Relaxed structures from a DFT study of interstitial Cu at the Sb core of the 90° Shockley partial in GaSb (F-43m)

They can include metastable forms and reference structures, such as a clean host or a free molecule. Learned potentials proposed many of the starting structures, and made any amorphous part.

The defect in the dipole's cell (CuGa288Sb288, charge +1), relaxed in r2SCAN:
577
Lattice="21.2393 -21.3152 0.0118 23.7565 21.3152 -0.032 0 0 17.3492" pbc="T T T"
Ga 24.609 -17.31 0.009
Sb 24.493 -14.655 0.007
Ga 19.506 -13.735 0.01
Ga 26.96 -13.725 0.001
Sb 11.882 -11.086 0.022
Sb 19.453 -11.077 0.008
Sb 26.917 -11.086 -0.002
Ga 21.963 -10.2 0.005
Sb 21.985 -7.542 0.006
Ga 24.492 -6.656 0.001
Ga 31.899 -6.736 0.012
Ga 9.301 -6.62 0.019
Ga 16.984 -6.643 -0.001
Sb 31.92 -4.093 0.005
Sb 39.178 -4.051 0.008
Sb 9.211 -3.956 0.019
Sb 24.604 -3.995 0
Ga 4.147 -3.105 0.018
Ga 19.654 -3.106 0
Ga 27.113 -3.103 -0.01
Sb 20.009 -0.459 0.001
Ga 1.233 0.449 0.03
Sb 22.858 3.105 -0.002
Sb 15.52 3.231 -0.001
Ga 25.383 4.01 -0.002
Ga 17.997 4.054 0.001
Sb 33.112 6.568 0.041
Sb 18.067 6.686 0.005
Sb 25.5 6.667 0
Ga 28.022 7.545 0.006
Ga 20.548 7.568 -0.002
Sb 20.571 10.216 0.003
Sb 28.062 10.208 0.001
Ga 15.607 11.045 0.024
Ga 23.057 11.11 -0.006
Ga 30.579 11.093 0.015
Sb 23.019 13.767 -0.009
Sb 30.555 13.763 -0.003
Ga 18.035 14.606 0.002
Ga 25.512 14.655 -0.011
Sb 25.406 17.312 -0.02
Ga 20.394 18.187 -0.015
Ga 34.413 -3.323 0.144
Sb 3.773 -0.45 0.097
Ga 8.6 0.428 0.078
Ga 33.145 3.86 0.08
Sb 15.575 13.684 0.065
Ga 14.948 0.673 0.34
Sb 34.852 -0.742 0.572
Ga 12.66 0.66 1.338
Sb 37.443 -0.594 1.839
Sb 13.227 -3.86 2.003
Sb 11.882 3.152 2.022
Sb 18.418 -18.185 2.149
Sb 30.627 -11.104 2.143
Ga 13.173 -6.547 2.095
Ga 15.857 -3.045 2.142
Sb 31.042 -0.535 2.122
Sb 23.725 -0.443 2.15
Ga 26.276 0.459 2.091
Ga 42.524 0.481 2.115
Ga 37.133 4.028 2.13
Ga 7.038 4.052 2.12
Ga 14.291 4.144 2.132
Ga 9.422 7.584 2.095
Sb 21.648 17.293 2.148
Ga 24.12 18.192 2.147
Ga 20.909 -17.284 2.178
Sb 20.764 -14.634 2.176
Sb 28.194 -14.625 2.152
Ga 15.701 -13.767 2.178
Ga 23.258 -13.753 2.173
Sb 15.661 -11.086 2.173
Sb 23.204 -11.1 2.17
Ga 33.127 -10.295 2.159
Ga 10.618 -10.158 2.195
Ga 18.189 -10.196 2.18
Ga 25.693 -10.208 2.171
Sb 33.106 -7.669 2.164
Sb 25.707 -7.558 2.169
Sb 10.633 -7.463 2.182
Sb 18.214 -7.527 2.187
Ga 20.743 -6.654 2.177
Ga 28.199 -6.689 2.161
Sb 5.455 -3.971 2.195
Sb 20.863 -3.992 2.183
Sb 28.28 -4.035 2.162
Ga 30.771 -3.189 2.184
Ga 37.943 -3.245 2.207
Ga 23.389 -3.092 2.166
Ga 7.962 -3.022 2.231
Sb 16.411 -0.431 2.243
Ga 18.902 0.447 2.201
Ga 5.085 0.456 2.249
Sb 4.602 3.099 2.168
Sb 19.151 3.102 2.172
Sb 26.646 3.104 2.152
Ga 21.646 4.003 2.169
Ga 29.221 3.96 2.162
Sb 29.299 6.635 2.164
Sb 21.762 6.659 2.167
Sb 36.896 6.666 2.168
Sb 14.354 6.754 2.167
Ga 31.843 7.496 2.208
Ga 16.847 7.558 2.174
Ga 24.259 7.563 2.167
Sb 16.853 10.191 2.187
Sb 24.302 10.222 2.166
Sb 31.87 10.192 2.18
Ga 19.325 11.092 2.171
Ga 26.807 11.115 2.166
Sb 19.284 13.743 2.17
Sb 26.785 13.777 2.161
Ga 21.759 14.638 2.162
Ga 29.294 14.679 2.168
Sb 23.778 20.852 2.156
Ga 35.579 -6.816 2.271
Sb 34.388 2.872 2.33
Sb 35.511 -4.179 2.365
Sb 7.675 -0.359 2.415
Ga 33.498 0.344 2.583
Cu 36.849 1.698 2.864
Sb 12.669 -0.381 3.869
Ga 12.079 -2.974 4.226
Sb 41.247 -0.444 4.228
Ga 10.678 4.103 4.221
Sb 10.66 6.731 4.249
Sb 22.14 -18.201 4.35
Sb 24.489 -14.656 4.343
Ga 26.967 -13.77 4.336
Ga 19.506 -13.749 4.347
Sb 19.454 -11.091 4.344
Sb 26.908 -11.126 4.335
Ga 29.389 -10.261 4.319
Ga 14.396 -10.152 4.334
Ga 21.964 -10.212 4.34
Sb 21.988 -7.555 4.339
Sb 29.374 -7.63 4.329
Sb 14.41 -7.461 4.304
Ga 31.873 -6.864 4.334
Ga 24.489 -6.658 4.336
Sb 31.859 -4.248 4.334
Sb 24.6 -4.002 4.332
Ga 19.618 -3.084 4.348
Ga 27.102 -3.112 4.328
Sb 27.368 -0.457 4.306
Ga 29.855 0.44 4.252
Ga 1.251 0.461 4.326
Ga 38.715 0.52 4.295
Sb 15.439 3.098 4.275
Sb 22.872 3.106 4.332
Sb 8.211 3.225 4.323
Ga 17.925 3.982 4.333
Ga 25.399 4.006 4.322
Ga 40.967 4.032 4.303
Sb 18.036 6.637 4.34
Sb 25.516 6.671 4.327
Ga 20.522 7.535 4.333
Ga 13.131 7.595 4.335
Ga 28.038 7.56 4.326
Sb 13.119 10.218 4.34
Sb 20.557 10.188 4.333
Sb 28.087 10.233 4.327
Ga 23.043 11.093 4.334
Ga 30.61 11.139 4.338
Sb 23.008 13.751 4.33
Sb 30.62 13.829 4.328
Ga 18.044 14.603 4.344
Ga 25.499 14.639 4.326
Sb 25.384 17.295 4.318
Ga 20.402 18.205 4.309
Ga 24.617 -17.304 4.35
Sb 16.988 -14.633 4.351
Sb 11.88 -11.095 4.359
Ga 16.958 -6.604 4.354
Ga 9.385 -6.497 4.359
Sb 39.202 -4.051 4.371
Sb 17.044 -3.933 4.363
Sb 9.412 -3.788 4.359
Ga 4.114 -3.119 4.351
Sb 3.757 -0.46 4.351
Sb 19.988 -0.438 4.421
Ga 15.154 0.427 4.391
Ga 22.536 0.456 4.357
Sb 30.456 3.05 4.354
Sb 38.383 3.206 4.426
Sb 33.097 6.56 4.399
Ga 35.61 7.525 4.373
Ga 15.618 11.03 4.363
Sb 15.597 13.661 4.402
Ga 33.099 3.852 4.463
Ga 34.266 -3.307 4.551
Ga 8.79 0.658 4.689
Sb 33.788 -0.717 5.065
Ga 11.073 0.647 5.693
Sb 31.14 -0.681 6.264
Sb 37.653 -0.5 6.449
Ga 42.5 0.461 6.43
Sb 11.823 3.135 6.369
Ga 9.433 7.569 6.439
Sb 18.394 -18.199 6.535
Ga 20.891 -17.3 6.524
Sb 20.753 -14.646 6.521
Sb 28.193 -14.617 6.52
Ga 23.25 -13.765 6.516
Ga 15.714 -13.731 6.522
Sb 15.678 -11.064 6.497
Sb 23.194 -11.11 6.513
Sb 30.632 -11.11 6.485
Ga 33.118 -10.26 6.521
Ga 10.617 -10.161 6.528
Ga 18.202 -10.191 6.51
Ga 25.684 -10.222 6.502
Sb 25.693 -7.573 6.506
Sb 33.106 -7.633 6.53
Sb 10.631 -7.467 6.525
Sb 18.23 -7.53 6.504
Ga 20.754 -6.655 6.506
Ga 28.186 -6.717 6.5
Ga 13.168 -6.55 6.494
Sb 28.239 -4.074 6.504
Sb 5.428 -4.006 6.509
Sb 20.874 -3.999 6.502
Sb 13.215 -3.86 6.482
Ga 30.726 -3.281 6.481
Ga 37.955 -3.169 6.524
Ga 7.922 -3.05 6.507
Ga 23.399 -3.099 6.502
Sb 23.743 -0.451 6.516
Ga 26.247 0.479 6.494
Sb 4.603 3.112 6.51
Sb 19.128 3.091 6.505
Sb 26.623 3.12 6.5
Ga 14.309 3.999 6.461
Ga 21.637 3.99 6.497
Ga 29.178 4.002 6.491
Ga 7.05 4.064 6.52
Sb 14.332 6.649 6.482
Sb 21.756 6.651 6.501
Sb 29.281 6.665 6.504
Sb 36.949 6.693 6.53
Ga 16.817 7.522 6.508
Ga 24.259 7.547 6.496
Ga 31.819 7.529 6.536
Sb 16.842 10.165 6.529
Sb 24.299 10.207 6.498
Sb 31.861 10.214 6.512
Ga 19.321 11.063 6.501
Ga 26.804 11.094 6.497
Sb 19.292 13.713 6.499
Sb 26.773 13.756 6.493
Ga 21.758 14.645 6.494
Ga 29.279 14.65 6.491
Sb 21.649 17.308 6.486
Ga 24.126 18.204 6.485
Sb 23.804 20.868 6.461
Ga 35.593 -6.813 6.58
Sb 35.563 -4.182 6.645
Ga 15.809 -3.004 6.555
Sb 7.336 -0.436 6.612
Ga 4.857 0.451 6.557
Ga 18.674 0.451 6.581
Ga 36.997 4.038 6.601
Sb 16.072 -0.346 6.737
Sb 34.511 3.054 6.66
Ga 35.223 0.484 6.938
Sb 11.07 -0.414 8.203
Ga 30.12 0.448 8.54
Sb 14.444 -7.511 8.64
Ga 11.709 -3.005 8.553
Sb 27.538 -0.458 8.592
Sb 41.379 -0.465 8.626
Ga 38.898 0.443 8.567
Sb 30.466 3.089 8.64
Ga 10.692 4.082 8.556
Sb 10.651 6.708 8.606
Ga 13.135 7.548 8.647
Sb 22.137 -18.207 8.693
Ga 24.611 -17.308 8.688
Sb 24.497 -14.653 8.684
Sb 16.983 -14.627 8.692
Ga 19.496 -13.742 8.69
Ga 26.963 -13.721 8.676
Sb 11.878 -11.079 8.704
Sb 19.449 -11.082 8.686
Sb 26.922 -11.08 8.674
Ga 14.405 -10.186 8.671
Ga 21.959 -10.203 8.681
Ga 29.414 -10.215 8.653
Sb 29.423 -7.57 8.668
Sb 21.983 -7.545 8.682
Ga 24.49 -6.656 8.677
Ga 31.914 -6.712 8.69
Ga 9.299 -6.618 8.694
Ga 16.983 -6.642 8.676
Sb 31.955 -4.062 8.687
Sb 39.203 -4.099 8.664
Sb 9.21 -3.956 8.694
Sb 17.102 -3.983 8.669
Sb 24.602 -3.995 8.677
Ga 4.147 -3.107 8.692
Ga 19.652 -3.105 8.675
Ga 27.11 -3.1 8.668
Sb 20.007 -0.459 8.676
Ga 1.232 0.448 8.711
Ga 22.518 0.461 8.66
Sb 8.275 3.104 8.657
Sb 22.856 3.107 8.671
Sb 38.358 3.073 8.699
Sb 15.521 3.23 8.673
Ga 25.381 4.012 8.669
Ga 40.853 4.033 8.67
Ga 17.999 4.053 8.675
Sb 33.095 6.606 8.703
Sb 18.068 6.686 8.677
Sb 25.499 6.668 8.673
Ga 28.021 7.546 8.677
Ga 35.616 7.547 8.691
Ga 20.55 7.568 8.671
Sb 13.126 10.175 8.656
Sb 20.571 10.216 8.676
Sb 28.061 10.209 8.674
Ga 15.609 11.037 8.698
Ga 23.058 11.109 8.667
Ga 30.579 11.091 8.685
Sb 15.582 13.674 8.74
Sb 23.019 13.766 8.664
Sb 30.554 13.762 8.669
Ga 18.049 14.574 8.663
Ga 25.512 14.654 8.663
Sb 25.405 17.312 8.656
Ga 20.399 18.184 8.66
Sb 3.772 -0.451 8.772
Ga 8.599 0.427 8.753
Ga 33.059 3.915 8.762
Ga 34.454 -3.274 8.855
Ga 14.948 0.672 9.014
Sb 34.971 -0.693 9.356
Ga 12.66 0.66 10.012
Sb 37.606 -0.655 10.593
Sb 13.226 -3.858 10.678
Sb 11.883 3.15 10.696
Sb 18.398 -18.189 10.85
Sb 28.195 -14.626 10.827
Ga 23.255 -13.754 10.848
Sb 15.653 -11.099 10.847
Sb 23.205 -11.1 10.845
Sb 30.628 -11.105 10.817
Ga 33.127 -10.297 10.832
Ga 25.694 -10.205 10.845
Sb 33.111 -7.671 10.837
Sb 25.712 -7.553 10.843
Ga 28.206 -6.677 10.834
Ga 13.172 -6.545 10.77
Sb 28.294 -4.021 10.835
Ga 37.995 -3.268 10.849
Ga 23.384 -3.092 10.841
Ga 15.856 -3.044 10.816
Sb 31.086 -0.502 10.787
Sb 23.723 -0.443 10.825
Ga 26.273 0.461 10.768
Ga 42.514 0.475 10.812
Sb 4.606 3.098 10.844
Sb 19.153 3.104 10.847
Sb 26.634 3.106 10.829
Ga 21.649 4.006 10.846
Ga 29.201 3.967 10.839
Ga 7.041 4.052 10.795
Ga 14.292 4.143 10.806
Sb 29.293 6.641 10.84
Sb 36.886 6.578 10.837
Sb 21.762 6.663 10.844
Sb 14.355 6.752 10.842
Ga 9.422 7.583 10.769
Ga 16.849 7.555 10.848
Ga 24.261 7.563 10.843
Sb 24.301 10.223 10.841
Ga 19.328 11.088 10.847
Ga 26.807 11.113 10.842
Sb 19.287 13.735 10.847
Sb 26.784 13.776 10.837
Ga 21.76 14.635 10.835
Ga 29.294 14.675 10.844
Sb 21.649 17.288 10.826
Ga 24.118 18.192 10.823
Sb 23.773 20.851 10.833
Ga 20.89 -17.289 10.856
Sb 20.761 -14.638 10.852
Ga 15.659 -13.785 10.858
Ga 10.617 -10.15 10.874
Ga 18.179 -10.203 10.856
Sb 10.631 -7.457 10.858
Sb 18.211 -7.531 10.861
Ga 35.584 -6.827 10.946
Ga 20.739 -6.656 10.852
Sb 5.453 -3.974 10.871
Sb 20.86 -3.993 10.858
Ga 30.787 -3.162 10.857
Ga 7.96 -3.023 10.906
Sb 16.412 -0.43 10.918
Ga 18.902 0.449 10.877
Ga 5.082 0.454 10.926
Ga 36.931 3.871 10.852
Ga 31.834 7.51 10.883
Sb 16.856 10.186 10.861
Sb 31.866 10.202 10.856
Sb 35.556 -4.195 11.038
Sb 34.288 3.005 10.968
Sb 7.673 -0.361 11.09
Ga 33.529 0.443 11.259
Sb 12.669 -0.381 12.544
Ga 12.078 -2.974 12.901
Sb 41.223 -0.462 12.914
Ga 29.866 0.441 12.916
Ga 38.651 0.457 12.864
Ga 10.679 4.102 12.894
Sb 10.659 6.729 12.923
Sb 22.141 -18.204 13.019
Ga 24.616 -17.305 13.023
Sb 24.488 -14.657 13.016
Sb 16.979 -14.643 13.015
Ga 19.492 -13.755 13.017
Ga 26.966 -13.77 13.01
Sb 11.881 -11.098 13.031
Sb 19.451 -11.096 13.016
Sb 26.908 -11.125 13.008
Ga 29.389 -10.26 12.992
Ga 14.393 -10.15 13.004
Ga 21.96 -10.214 13.013
Sb 21.987 -7.556 13.012
Sb 29.375 -7.628 13.001
Sb 14.41 -7.459 12.978
Ga 31.875 -6.863 13.003
Ga 24.489 -6.658 13.008
Ga 16.957 -6.604 13.027
Ga 9.384 -6.495 13.035
Sb 31.87 -4.246 12.997
Sb 39.209 -4.068 13.044
Sb 24.6 -4.002 13.003
Sb 17.044 -3.933 13.037
Sb 9.411 -3.787 13.035
Ga 4.112 -3.121 13.027
Ga 19.618 -3.083 13.023
Ga 27.102 -3.109 12.997
Sb 3.754 -0.462 13.027
Sb 27.377 -0.455 12.976
Ga 1.247 0.457 13.004
Ga 22.536 0.457 13.033
Sb 15.44 3.098 12.951
Sb 22.873 3.108 13.011
Sb 30.434 3.057 13.034
Sb 38.331 3.102 12.991
Sb 8.212 3.224 12.997
Ga 17.926 3.983 13.009
Ga 25.401 4.007 13.006
Ga 40.853 4.015 12.973
Sb 18.037 6.637 13.016
Sb 25.516 6.671 13.006
Ga 20.522 7.538 13.012
Ga 35.625 7.52 13.01
Ga 13.131 7.592 13.008
Ga 28.039 7.559 13.006
Sb 13.119 10.214 13.013
Sb 20.554 10.193 13.015
Sb 28.087 10.232 13.006
Ga 15.619 11.021 13.037
Ga 23.042 11.093 13.011
Ga 30.611 11.137 13.019
Sb 23.006 13.75 13.007
Sb 30.62 13.827 13.007
Ga 18.048 14.598 13.025
Ga 25.497 14.639 13.003
Sb 25.381 17.295 12.995
Ga 20.403 18.2 12.987
Sb 19.988 -0.437 13.097
Ga 15.154 0.428 13.066
Ga 33.047 3.903 13.133
Sb 33.092 6.595 13.081
Sb 15.603 13.647 13.074
Ga 34.28 -3.308 13.197
Ga 8.79 0.656 13.364
Sb 33.785 -0.713 13.693
Ga 11.073 0.647 14.368
Sb 31.15 -0.683 14.929
Sb 11.823 3.135 15.044
Ga 30.726 -3.283 15.14
Sb 37.65 -0.496 15.09
Ga 42.485 0.456 15.091
Ga 14.308 4 15.136
Ga 9.432 7.567 15.112
Sb 23.794 20.867 15.139
Sb 18.386 -18.201 15.166
Ga 20.881 -17.302 15.184
Sb 20.75 -14.647 15.188
Sb 28.192 -14.618 15.194
Ga 23.247 -13.766 15.187
Ga 15.714 -13.728 15.179
Sb 15.679 -11.062 15.166
Sb 23.193 -11.111 15.185
Sb 30.63 -11.112 15.158
Ga 33.116 -10.263 15.192
Ga 10.619 -10.163 15.198
Ga 18.202 -10.19 15.181
Ga 25.682 -10.223 15.175
Sb 25.692 -7.574 15.178
Sb 33.103 -7.638 15.2
Sb 10.632 -7.469 15.199
Sb 18.231 -7.53 15.177
Ga 35.591 -6.823 15.243
Ga 20.755 -6.655 15.179
Ga 28.185 -6.718 15.171
Ga 13.168 -6.55 15.168
Sb 28.238 -4.074 15.171
Sb 5.427 -4.006 15.185
Sb 20.875 -3.998 15.175
Sb 13.215 -3.86 15.157
Ga 37.945 -3.161 15.187
Ga 23.401 -3.099 15.175
Ga 7.922 -3.05 15.183
Ga 15.809 -3.004 15.229
Sb 23.748 -0.451 15.189
Ga 4.857 0.45 15.23
Ga 26.253 0.478 15.166
Sb 4.603 3.111 15.182
Sb 19.127 3.091 15.182
Sb 26.631 3.119 15.186
Ga 21.637 3.99 15.174
Ga 29.19 3.999 15.186
Ga 37.041 4.009 15.18
Ga 7.05 4.063 15.193
Sb 14.332 6.649 15.157
Sb 21.756 6.651 15.178
Sb 29.285 6.662 15.186
Sb 36.958 6.671 15.172
Ga 16.817 7.522 15.185
Ga 24.259 7.547 15.174
Ga 31.824 7.525 15.229
Sb 16.841 10.165 15.207
Sb 24.298 10.207 15.176
Sb 31.863 10.212 15.199
Ga 19.317 11.072 15.185
Ga 26.803 11.094 15.174
Sb 19.285 13.724 15.19
Sb 26.773 13.756 15.169
Ga 21.755 14.644 15.173
Ga 29.278 14.65 15.168
Sb 21.646 17.303 15.164
Ga 24.121 18.205 15.164
Sb 35.56 -4.195 15.299
Sb 7.335 -0.436 15.288
Ga 18.674 0.451 15.257
Sb 34.537 3.053 15.284
Sb 16.072 -0.346 15.413
Ga 35.213 0.478 15.552
Sb 11.071 -0.413 16.878
Ga 11.71 -3.005 17.228
Ga 30.128 0.44 17.21
Ga 38.88 0.439 17.213
Ga 10.692 4.084 17.231
Ga 14.409 -10.187 17.34
Ga 29.408 -10.225 17.326
Sb 29.41 -7.584 17.342
Sb 14.445 -7.511 17.314
Sb 17.103 -3.983 17.343
Sb 27.543 -0.461 17.265
Sb 41.367 -0.464 17.298
Ga 22.521 0.459 17.333
Sb 8.274 3.106 17.332
Sb 30.513 3.076 17.327
Sb 38.41 3.09 17.306
Ga 40.899 4.049 17.309
Sb 10.651 6.71 17.28
Ga 35.618 7.538 17.322
Ga 13.135 7.551 17.321
Sb 13.125 10.179 17.331
Sb 22.134 -18.207 17.355
Sb 16.993 -14.616 17.35
